- GePb2 [I-4m2]: PET-OMat-S (machine-learned potential) lowest optical phonon at the zone centre (negative if imaginary) -25.03 cm⁻¹
- D022 vanadium trialuminide, (001)-plane biaxial strain: +1.2%: DFT-r2SCAN lowest optical phonon at the zone centre (negative if imaginary) 224.1 cm⁻¹
- defect chalcopyrite CdAl2Te4 [I-4]: MACE-MPA-0 (machine-learned potential) volume 34 Å³ per atom
- TaNbMo2P4 [P3m1], applied [1-100]–[0001] shear of +3.6%: DFT-PBEsol calculated band gap 0.0 eV
- cadmium sulfide [P63mc], lattice fixed to that of CdSe: DFT (LDA) hole mass (harmonic mean over directions) 0.248 m_e [measured: unstrained CdS (wurtzite, P63mc): hole mass 0.8 m_e]
- Cd5S2Se2Te [I-4m2]: PET-OMat-S (machine-learned potential) shear modulus (Hill average) 15.73 GPa, Young's modulus (Hill average) 42.28 GPa, elastic constant C11 71.80 GPa, elastic constant C12 25.91 GPa, elastic constant C13 38.87 GPa, elastic constant C33 55.94 GPa
- Zn7S6Se [Imm2]: DFT-r2SCAN volume 20 Å³ per atom
- CuAu-ordered InGaSb2: PET-MAD-S 1.6 (machine-learned potential) bulk modulus 44 GPa